Calculated properties

LiPdPt3 [P2_1/m] / PET-OMat-S (machine-learned potential) / bulk modulus B0 172 GPa
AsLiO2 [P3m1] / HSE06@PBE / calculated electronic band gap 2.56 eV
YPtBi [F-43m], +1.6% uniaxial strain along [001] / DFT (PBEsol) (remark: without LO-TO splitting) / highest Γ-point phonon frequency 164 cm⁻¹
Mg4O5Zn [I4/m] / DFT (PBEsol) / a 6.678 Å / unit cell dimension c 4.221 Å / crystallographic density Dx 4.280 g/cm3 / mean nearest-neighbour distance 2.096 Å / smallest first-neighbour distance of zinc 2.110 Å / longest Zn–neighbour distance in the first coordination sphere 2.144 Å